Calculated properties

rev-vdW-DF2 gives SiH2I adsorbed on Si-terminated TaSi2(10-12) precovered with 7.9 CH3O per nm² (1.53 nm² cell) (remark: the surface itself rearranges; the layer rearranges into a higher form than its reference, and a lower one may exist; the layer has a lower arrangement that the search missed; the search may have missed a lower arrangement of the layer; may include a further rebuilding of the surface) a smallest bond length between Si of the adsorbate and Ta of the surface of 2.64 angstrom, a r_max(Si–H), adsorbate-internal bonds of 1.51 angstrom and a Si–I bond distance in the adsorbate of 2.62 angstrom.